When CdZn3SnO6 (R3m) (+4.5% shear strain between [1-100] and [0001]) is calculated with r²SCAN, the computed band gap is 0.26 eV. We ran HSE06 on CsRbMgCrH6 (P3m1) (spins alternating (0001) planes) and found that its net moment is 0.00 μB per atom. When HfCu₂Zn (P4/mmm) (on the lattice of TiCu2Zn) is calculated with BEEF-vdW (remark: doubtful: it relaxed to a cell whose proportions differ from the given one's by over 8%), the density of states within about 0.2 eV of the Fermi level is 0.580 states/eV per atom and the mean Fermi velocity is 6.051 10⁵ m/s. When Rb2SeCl4Br2 (I4/mmm) (on the lattice of Rb2SCl4Br2) is calculated with optPBE-vdW, the mean electron mass is 0.51 electron masses.